Simulation summary

Q: What does optB88-vdW//r2SCAN+rVV10 give for the reaction [CH3O]* + Mo(CO)6 → [CH3O]Mo(CO)5* + CO at a full inhibitor layer of trimethoxy(propyl)silane (bound by Si(nPr)(OMe)3 → SiC5H13O2* + CH3O*; 1.7 per nm²) on bare TiN(100) slab (1.78 nm² cell) (remark: not checked against measurements)?
A: The reaction energy to the adsorbed products, relative to the separated reactants is 0.12 eV.

Task: estimate the rev-vdW-DF2//r2SCAN+rVV10 result for the reaction Co(CO)3(NO) → Co(CO)2(NO)* + CO on a-SiO2 with an OH site density of 4.1 sites/nm² (1.45 nm² cell) (remark: not checked against measurements; one patch of a glass that a learned potential made; the slab has a lower form).
Answer: reaction energy to the adsorbed products, relative to the separated reactants 0.82 eV, net reaction energy with reactants and products at infinite separation 0.90 eV and gaseous product desorption energy 0.09 eV